Computed values

Within PBEsol+DMFT, P substituting for S (3-fold site) in LiMn3S4F2 (P-3m1) (1 in 12) is found to have a largest lasting moment of a d shell in the paramagnet of 4.671 μB and a largest instantaneous moment of a d shell of 4.702 μB.
Within PET-OMAD-S (machine-learned potential), a neutral N vacancy in TiNbAlN (P-6m2) (32-atom cell, from the pure elements) is found to have a defect formation energy of 3.84 eV.
In_Tl in F6PdTl2 (P-3m1) (on 1 of 6 sublattice sites) was studied in r2SCAN+rVV10, where its calculated widest gap near the Fermi level equals 0.724 eV and its calculated gap between filled and empty levels equals 0.724 eV.
AlNi5Pt6 (C2/m) was studied in PBEsol+SOC (remark: doubtful: the run may have ended in a false, metastable or unconverged electronic or spin state), where its net moment equals 0.26 μB per atom.
Within r²SCAN, Pt_Pd (site 2 of 4) in NiPd9V2 (P4/mmm) (on 1 of 36 sublattice sites) is found to have a density of states within about 0.4 eV of the Fermi level of 0.983 states/eV per atom, a spin polarisation near the Fermi level of 21.00 %, a net spin moment of the cell of 16.67 μB and a largest spin moment on one atom of 1.549 μB.
Within HSE06, the (11-20) facet of B2PSb (R3m) (5.2 Å thick layer) (remark: doubtful: it includes the strain energy of another functional's geometry) is found to have a surface energy of 1.39 J/m².
Al2MoW4 (R-3m) was studied in r²SCAN, where its volume equals 15.6 Å³ per atom.
Within HSE06, a neutral O vacancy (site 2 of 2) in CaTi4O8 (R-3m) (26-atom cell, from the pure elements) (remark: doubtful: it includes the strain energy of another functional's geometry) is found to have a defect formation energy of 5.75 eV.
half-Heusler MgPdSb was studied in HISS, where its calculated band gap equals 0.00 eV.
A (10-10) film of Nb2RuAl3 (about 13 Å thick (on the ordered crystal's own axes), with Si for the outermost Al) was studied in r²SCAN, where its work function equals 4.01 eV.
Within r²SCAN, CoPt5 (P-62m) is found to have a lattice constant a of 4.760 Å and a lattice constant c of 4.545 Å.
CuSnTi2 (P4/mmm) was studied in HSE06, where its density of states within about 0.4 eV of the Fermi level equals 0.703 states/eV per atom.
Within HISS+SOC, the (100) facet of Au2BaBiIn (I-4m2) (7.0 Å thick layer) is found to have a calculated band gap of 0.00 eV.
Within HISS, the (110) facet of Sc4Y (I4/mmm) (9.3 Å thick layer) is found to have a work function of 2.70 eV.
Within r2SCAN+D3(BJ), B_C (site 2 of 3) in C5Ti4W4 (R3m) (on 1 of 10 sublattice sites) is found to have a density of states within about 0.4 eV of the Fermi level of 0.422 states/eV per atom.
VW5Mo6 (Immm) was studied in GGA-PBEsol, where its elastic Debye temperature equals 418.7 K.
Within optB88-vdW, an isolated sheet of ordered In0.5Ga0.5S0.5Te0.5 (R3m) (3 layers thick) (remark: doubtful) is found to have an electron affinity of 5.84 eV.
Neutral Vac_Cu in Cu2NbZr3 (P4/mmm) (24-atom supercell) was studied in r²SCAN, where its mean outward shift of the defect site's first shell of neighbours equals -0.052 Å and its largest shift of a host atom equals 0.078 Å.
Within PET-OMAD-S (machine-learned potential), HfN2Ti2 (Immm) is found to have a bulk modulus of 192 GPa.
Neutral Vac_Au (next to 4 O) in AuO (C2/c) (32-site supercell, μ_O at the O-rich limit) was studied in GGA-PBEsol, where its defect formation energy equals 1.10 eV.
Within HISS, Ba2InMg6 (C2/m) is found to have a calculated band gap of 0.00 eV.
Cd substituting for Cu in LuCu2O4 (I41/a) (1 in 8) was studied in AM05 (remark: doubtful: it includes the strain energy of another functional's geometry), where its substitution energy equals -0.32 eV.
Pt substituting for V in scheelite-type YVO4 (I41/a) (1 in 4) was studied in HSE06 (remark: doubtful), where its calculated widest gap near the Fermi level equals 1.344 eV. As measured, undoped YVO4 (I41/amd) has a band gap of 3.5 eV.
Hg_In (site 2 of 2) in Cl6CsIn2Y (R3) (on 1 of 6 sublattice sites) was studied in r²SCAN, where its net spin moment of the cell equals 1 μB and its largest spin moment on one atom equals 0.395 μB.